Task: estimate the optPBE-vdW result for the (110) Ti2Ru3Ga surface in P4/mmm, no. 123 (8.6 Å slab).
Answer: density of states within about 0.2 eV of the Fermi level 0.749 states/eV per atom

Q: What does optB88-vdW give for the (110) surface of Pt3Sn4 in C2/m (8.0 Å film)?
A: The density of states within about 0.2 eV of the Fermi level is 0.526 states/eV per atom.

Task: estimate the r²SCAN result for the (001) Cu2Al surface in Cmcm, no. 63 (4.2 Å slab).
Answer: density of states within about 0.2 eV of the Fermi level 0.457 states/eV per atom

Q: What does GGA-PBEsol give for the (11-20) surface of Ru2RhCoAl4 in R3m (10.4 Å film)?
A: The density of states within about 0.2 eV of the Fermi level is 0.711 states/eV per atom.

Q: What does r²SCAN give for the (10-10) PdNi2Au3Sn6 surface in P-3m1, no. 164 (7.1 Å slab)?
A: The density of states within about 0.2 eV of the Fermi level is 0.529 states/eV per atom.

Q: What does r²SCAN give for the (101) eta-Mn3N2 surface (8.2 Å slab) (remark: not the ground state)?
A: The density of states within about 0.2 eV of the Fermi level is 0.433 states/eV per atom, the spin polarisation near the Fermi level is -16.86 % and the largest spin moment on one atom is 3.712 μB.

Q: What does PBEsol+SOC give for TbNi2P2 in I4/mmm, no. 139?
A: The density of states within about 0.2 eV of the Fermi level is 1.775 states/eV per atom, the largest spin moment on one atom is 5.683 μB and the largest orbital moment on one atom, in size is 1.780 μB.

Q: What does HSE give for La2Ag2SiSn in P3m1, no. 156?
A: The density of states within about 0.2 eV of the Fermi level is 0.126 states/eV per atom.

Task: estimate the HSE result for a (100) film of ZrPd2Al5 (thickness ≈ 10 Å, indices referred to the ordered cell, In substituted for the outermost Al) (remark: doubtful).
Answer: density of states within about 0.2 eV of the Fermi level 0.314 states/eV per atom

Q: What does HSE give for the (010) LuWO4 surface in P2/c, no. 13 (16.4 Å slab)?
A: The density of states within about 0.2 eV of the Fermi level is 0.137 states/eV per atom.

Q: What does GGA-PBEsol give for the (010) surface of Mn2Fe3Al3 in Immm (5.9 Å film) (remark: doubtful)?
A: The density of states within about 0.2 eV of the Fermi level is 1.065 states/eV per atom, the spin polarisation near the Fermi level is -29.40 % and the largest spin moment on one atom is 1.917 μB.

Task: estimate the HISS result for the (100) Sc2Pd2Ag surface in P4/mbm, no. 127 (14.7 Å slab) (remark: doubtful).
Answer: density of states within about 0.2 eV of the Fermi level 0.586 states/eV per atom

Task: estimate the optB86b-vdW result for the (001) B19 VPt surface (19.0 Å slab).
Answer: density of states within about 0.2 eV of the Fermi level 1.126 states/eV per atom

Task: estimate the GGA-PBEsol result for a (110) film of ScPtAgZn (around 9 angstroms thick, outermost silver swapped out for cadmium) (remark: doubtful).
Answer: density of states within about 0.2 eV of the Fermi level 0.626 states/eV per atom

Q: What does HSEsol give for TaWS3Se in Cm?
A: The density of states within about 0.2 eV of the Fermi level is 0.334 states/eV per atom.

Task: estimate the HSEsol result for a (101) film of TiAg (around 14 angstroms thick, outermost silver swapped out for cadmium).
Answer: density of states within about 0.2 eV of the Fermi level 0.372 states/eV per atom

Task: estimate the r²SCAN+SOC result for the (110) ZrPdAg surface in I4mm, no. 107 (12.3 Å slab).
Answer: density of states within about 0.2 eV of the Fermi level 0.569 states/eV per atom

Task: estimate the rMS-RPBEl result for the (101) Cs2IrCl4Br2 surface in I4/mmm, no. 139 (11.9 Å slab).
Answer: density of states within about 0.2 eV of the Fermi level 0.820 states/eV per atom, spin polarisation near the Fermi level -92.45 % and largest spin moment on one atom 0.628 μB

Q: What does rev-vdW-DF2 give for Hf4GeC2P in P-6m2?
A: The density of states within about 0.2 eV of the Fermi level is 0.300 states/eV per atom.

Task: estimate the vdW-DF-C09 result for the (001) CaCrO3 surface in Pnma, no. 62 (5.2 Å slab) (remark: not the ground state).
Answer: density of states within about 0.2 eV of the Fermi level 0.645 states/eV per atom, spin polarisation near the Fermi level 100 % and largest spin moment on one atom 1.848 μB

Q: What does GGA-PBEsol give for the (010) Sc2Ru3Al surface in Cmmm, no. 65 (6.6 Å slab) (remark: doubtful)?
A: The density of states within about 0.2 eV of the Fermi level is 1.211 states/eV per atom.

Q: What does r²SCAN+SOC give for the (11-20) LaAu2ZnAl2 surface in P-3m1, no. 164 (4.4 Å slab)?
A: The density of states within about 0.2 eV of the Fermi level is 0.619 states/eV per atom.

Q: What does DFT-LDA give for ScAlGe in I4/mmm, no. 139?
A: The density of states within about 0.2 eV of the Fermi level is 0.423 states/eV per atom.

Q: What does HSE give for the (11-20) surface of CuO2Br in R-3m (6.3 Å film)?
A: The density of states within about 0.2 eV of the Fermi level is 0.148 states/eV per atom, the spin polarisation near the Fermi level is 49.02 % and the largest spin moment on one atom is 0.903 μB.